Simulation summary

According to r2SCAN+rVV10, tetragonal ordered In0.5Al0.5N (space group I-42d) has a volume of 12.6 Å³ per atom.

According to r²SCAN, olivine-type NaErGeO4 (remark: 4f moments left out) has a magnetic moment of 0.00 μB per atom.